Calculated properties

1. ZrTi6Ge4 (R-3m, #166): PET-OMat-S (machine-learned potential) E_form -0.63 eV per atom
2. Rh3Ga (1 1 1) (Pm-3m, #221), 10.9 Å thick: HSE12s WF 4.88 eV
3. Ta2Co2Al (1 0 0) (P4/mbm, #127), 13.6 Å thick: AM05 density of states within about 0.2 eV of the Fermi energy 0.773 states/eV per atom
4. TeSe2 (C2/m, #12), two-dimensional (2D) nanosheet, 1L nanosheet: r2SCAN+D3(BJ) effective mass of electrons 0.32 m0
5. Hf2Ni12Si7 (P-3, #147), point defect As(Si) (6-fold site), 1 out of 14: DFT-PBEsol (remark: doubtful: the average over energy may be far from the value at the Fermi level itself, and can even change the other way) density of states within about 0.4 eV of the Fermi energy 0.516 states/eV per atom
6. In3Ga2Te5 (C2/m), neutral In-on-Te antisite (site 1 of 3), 30-atom cell, from the pure elements: DFT-PBEsol E_form 0.65 eV
7. Rb2RhF6 (P-3m1, #164): r2SCAN+D3(BJ) (remark: doubtful: it includes the strain energy of another functional's geometry) E_form -2.48 eV per atom
8. CdZn3Se2Te2 (Cm, #8): DFT-PBEsol hole conductivity effective mass (directional harmonic mean) 0.212 m0, G_VRH 21.68 GPa, Young's modulus (Voigt–Reuss–Hill average) 57.27 GPa, polycrystalline Poisson's ratio ν (Hill average) 0.321, longitudinal sound velocity vl (polycrystalline) 3.813 km/s
9. Cu2GaAsSe4 (1 0 0) (I-42m, #121), 11.4 Å thick: BEEF-vdW (remark: doubtful: it includes the strain energy of another functional's geometry) γ_surf 0.49 J m-2
10. LaY2Pd9 (P4/mmm, #123), point defect Cu(Pd) (site 2 of 4), 1 out of 18: hybrid DFT (HSE06) density of states within about 0.4 eV of the Fermi energy 0.194 states/eV per atom
11. FeCo5Pd2 (11-20) (P3m1, #156), 5.1 Å thick: DFT (r2SCAN) magnetic moment per atom 1.68 μB per atom
12. In4SbAs3Sn4S4 (R3m, #160): DFT (r2SCAN) E_form -0.27 eV per atom